When RuPtNi2Al4 in P4mm is calculated with SCAN+rVV10 (remark: doubtful: it includes the strain energy of another functional's geometry), the formation energy is -0.93 eV per atom.
We ran HSE06 on the Ga_Sn defect in CaSn2Br6 in C2/m (1 out of 6) and found that its calculated widest gap near the Fermi level is 1.923 eV and its calculated gap between filled and empty levels is 0.000 eV.
When the In_Al defect in Hf3AlN in Cmcm (1 out of 6) is calculated with N12 (remark: doubtful: the cell isn't fully relaxed), the substitution energy is 0.48 eV.
We ran PBEsol on the (11-20) surface of corundum-type Ti2O3 in R-3c (7.6 Å film) and found that its surface energy is 1.43 J/m².